Computed values

Calculations on Li3PSeS3 (Cm) with PBE+D3(BJ) yield a heat of formation of -0.97 eV atom⁻¹.

With DFT-PBEsol, we obtain for an As<sub>Si</sub> center (next to 2 Mo, 5 Si and 3 W) in monoclinic ordered W<sub>0.5</sub>Mo<sub>0.5</sub>Si<sub>2</sub> (#11) (1 in 16) a density of states within about 0.4 eV of the Fermi energy of 0.168 states/eV per atom.